DFT results

Q: What does PBEsol give for the (11-20) surface of TiNi3Al2 (P-3m1) (6.1 Å film)?
A: The DOS near E_F (about ±0.2 eV) is 0.634 states/eV per atom.

Q: What does r2SCAN give for VNbO4 (Cmmm)?
A: The DOS near E_F (about ±0.4 eV) is 0.417 states/eV per atom, the spin polarization near the Fermi level is 84.43 % and the maximum atom-resolved spin moment is 1.340 μ_B.